Simulation summary

r2SCAN+rVV10 run on undercoordinated Si atom with three O neighbours near the interface in model 2 of SiO2 on Si(001), 2.6 Å into the amorphous SiO2 from interface 1, total charge 0, reaction: Si• + H2 → Si-H + H (remark: one path at one site in one model; the reactants have a lower arrangement; the products have a lower arrangement; the same calculation in HSE06 missed its lab check) finished: EFS − EIS = 0.17 eV
r2SCAN run on near-interface Si dangling bond with three C back-bonds at SiO2/4H-SiC(11-20), 0.8 Å into the 4H-SiC from interface 2, total charge +1, reaction: Si-H + H in a bond of the channel → bare Si + H2 (remark: one path at one site in one model; an end point may not be fully relaxed; the path dips below its start; the same calculation in HSE06 missed its lab check) finished: EFS − EIS = -0.40 eV
HSE06 run on a Si dangling bond (backed by three Si) near the interface of HfO2/SiO2 on Si(001), 0.6 Å into the Si from interface 4, the lower (001) face of Si against SiO2, total charge 0, reaction: Si-H + H2O → Si-OH + H2 (remark: one path at one site in one model; an end point may not be fully relaxed; the path dips below its start; the products have a lower arrangement; not checked against measurements) finished: EFS − EIS = -0.06 eV